Calculated properties

formula & case & functional & remark & atoms-in-molecules (AIM) charge on the Si undergoing attack [e] & leaving N Bader charge [e] & Bader effective charge of the Cl atom originating from the molecule [e] & atoms-in-molecules (AIM) net charge of the transferred hydrogen [e] \\
\hline
silicon-rich amorphous SiN:H containing 13 at.% hydrogen (modeled as Si$_{52}$N$_{56}$H$_{16}$) & reaction Si-N + HCl → Si-Cl + H-N of one molecule with one Si-N bond, at one 1.73 Å bond picked as typical, with the attacked Si bonded to 1 H, 2 N and 1 Si, and the leaving N to 3 Si at angles of 108° and 127° to the bond, in the product & r2SCAN+rVV10 & the glass is a bond-switching model; the attacked bond doesn't fully break & 2.30 & -1.96 & -0.76 & 0.40 \\